DFT results

* C16H4Cl4N4 (space group P-1), at 4 GPa: HSE06+D3 effective mass of electrons 1.32 m_e
* GaAlSb2 (space group P3m1): LDA effective mass of electrons 0.08 m_e
* Al5In2As4P3 (space group R3m, no. 160): r²SCAN effective mass of electrons 0.35 m_e
* CuK5As2 (space group R-3m, no. 166): PBEsol effective mass of electrons 0.20 m_e
* SnSrO3 (space group Imma, no. 74), +1% biaxial strain parallel to (100): mBJ effective mass of electrons 0.36 m_e
* HfBi12O20 (space group I23, no. 197), +2.4% biaxial strain parallel to (001): PBEsol effective mass of electrons 0.51 m_e
* C6H4BBrO2 (space group C2/c, no. 15), biaxially strained by -2.25% in the (001) plane, cell otherwise fixed: HSE06+D3 effective mass of electrons 1.38 m_e
* C6H8O4 (space group P1, no. 1), at 4 GPa: HISS (remark: doubtful) effective mass of electrons 2.07 m_e